First-principles data

the gas-phase dissociative ionization e⁻ + Rh(NH2)(chd) → Rh(NH2) + chd⁺ + 2 e⁻ (chd: 1,3-cyclohexadiene) was studied in CCSD(T)//ωB97X-D3(BJ) (remark: not checked against measurements; some of this molecule's thresholds have a large triples correction), where its thermochemical threshold energy at 0 K equals 11.57 eV.
the gas-phase dissociative electron attachment e⁻ + BMe2(OPh) → BMe2 + OPh⁻ was studied in B2GP-PLYP-D3(BJ)//ωB97X-D3(BJ) (remark: not checked against measurements), where its thermochemical threshold energy at 0 K equals 2.80 eV.